- ScCl$_3$ adsorbate on a Sc/Si-terminated ScSi(010) slab (bulk axes c < a < b): rev-vdW-DF2 shortest bond from adsorbate Sc to surface Si 2.60 Å, shortest bond from adsorbate Sc to surface Sc 3.21 Å, shortest bond from adsorbate Cl to surface Sc 2.53 Å, longest Sc-Cl bond length within the adsorbate 2.46 Å